1. gaseous SeF⁻, singlet, anion of: selenium monofluoride: ωB97X-D3(BJ) Se–F separation 1.847 Å
2. gaseous SeF3⁺, singlet, cation of: selenium trifluoride: ωB97X-D3(BJ) r(Se-F) (center to ligand) 1.651 Å, angle F-Se-F 97 °